| compound | symmetry | case | functional | remark | result |
|---|---|---|---|---|---|
| NiHfAs2 | P4/nmm | (100) surface, 7.6 Å film | r²SCAN | - | mean distance to the nearest neighbour 2.476 Å; distance between the film's outermost nuclei 6.177 Å; shortest distance between two atoms 2.259 Å |
| MgCdHgTe3 | #8 | (010) face, film 6.9 angstroms in thickness | HSE | - | theoretical band gap 2.27 eV |
| AuSnBi | #216 | - | HSE | - | mean Fermi velocity 7.935 10⁵ m/s |
| BeHgS2 | #122 | - | GGA-PBEsol | - | hole mass (harmonic mean over directions) 0.478 m_e; shear modulus (Hill average) 34.14 GPa; Young's modulus (Hill average) 89.23 GPa; elastic constant C11 112.9 GPa; elastic constant C12 65.30 GPa |
| rutile (TiO2) | - | substitutional bromine impurity at the oxygen site, 6.25% Br doping | r²SCAN | - | net spin moment of the cell 1 μB; largest spin moment on one atom 0.180 μB |
| BaSrCu2Si2 | - | (11-20) film, about 8 Å thick, with Cs for the outermost Ba | GGA-PBEsol | - | mean distance to the nearest neighbour 2.598 Å; height between the outermost atoms 7.878 Å; distance from a replaced site to the nearest atom of the rest of the film 3.633 Å |
| PdZrSb2 | - | film, in (100) orientation,, with a thickness of about 8 Å, orientation given in the ordered crystal's own axes | GGA-PBEsol | - | work function 4.38 eV |
| Fe3Ir | Fm-3m | Al substituting for Fe (next to 8 Fe), 1 in 24 | PBEsol+DMFT | - | largest lasting moment of a d shell in the paramagnet 2.429 μB; largest instantaneous moment of a d shell 2.699 μB |
| Cs2MoOBr5 | I4mm | S substituting for O, 1 in 4 | SCAN0 | - | theoretical widest gap near the Fermi level 3.135 eV; theoretical gap between filled and empty levels 3.135 eV; net spin moment of the cell 4 μB; largest spin moment on one atom 1.174 μB |
| Co2Si3 | #164 | (0001) face, film 9.3 angstroms in thickness | PBEsol+SOC | doubtful: a missing or small moment may come from starting with too little spin, or none | work function 4.66 eV |
| Ta3W4Cr | #123 | (110) face, film 4.5 angstroms in thickness | r²SCAN | - | mean distance to the nearest neighbour 2.560 Å; distance between the film's outermost nuclei 2.227 Å; shortest distance between two atoms 2.364 Å |
| MoSn5 | #140 | - | GGA-PBEsol | - | lowest optical phonon at the zone centre (negative if imaginary) 55.38 cm⁻¹ |
| MoNiCu | P-6m2 | neutral Mo-on-Cu antisite, 36-atom cell, from the pure elements | r2SCAN-L | doubtful: it includes the strain energy of another functional's geometry | formation energy 1.50 eV |
| SrPdAuAs2 | #129 | - | GGA-PBEsol | - | bulk modulus 94 GPa |
| Bi5SbSe3Te6 | - | 2D sheet | HSE | doubtful | electron affinity 4.63 eV |
| LaCuIn | #157 | substitutional tin impurity at the indium site, on 1 of 9 sublattice sites | r²SCAN | - | density of states within about 0.4 eV of the Fermi level 0.593 states/eV per atom |
| Nb2W2S5Se3 | #1 | - | r2SCAN+rVV10 | - | lattice constant a 3.301 Å; lattice constant b 5.722 Å; lattice constant c 13.00 Å |
| alpha-Zn3P2 | #137 | substitutional bismuth impurity at the phosphorus site (site 1 of 3), on 1 of 16 sublattice sites | PBEsol+D3(BJ) | - | theoretical gap between filled and empty levels 0.000 eV |
| In2GaP2As | #8 | neutral phosphorus-on-arsenic antisite, 36 atoms/cell | HSE | - | theoretical widest gap near the Fermi level 1.240 eV; theoretical gap between filled and empty levels 1.240 eV |
| AuSb3Se3 | P21/m | Bi substituting for Sb (next to 2 Au and 3 Se), 1 in 12 | r2SCAN+D4 | - | density of states within about 0.4 eV of the Fermi level 0.330 states/eV per atom |
| ScGe3 | Cmcm | - | r2SCAN+SOC | - | density of states within about 0.4 eV of the Fermi level 0.324 states/eV per atom |
| ordered Cs0.5Na2.5Bi | #156 | (11-20) face, film 5.4 angstroms in thickness | LDA | - | ionization energy 2.14 eV |
| Cd4SSe2Te | #121 | - | HISS | - | theoretical smallest direct gap 1.879 eV; hole mass (harmonic mean over directions) 0.338 m_e |
| PbTi3O7 | #11 | substitutional indium impurity at the titanium site (site 3 of 3), on 1 of 12 sublattice sites | r²SCAN | - | lattice constant a 6.659 Å; lattice constant b 3.806 Å; lattice constant c 10.80 Å; mean distance from the doped site to its 6 nearest neighbours 2.139 Å; change in volume per atom 1.370 % |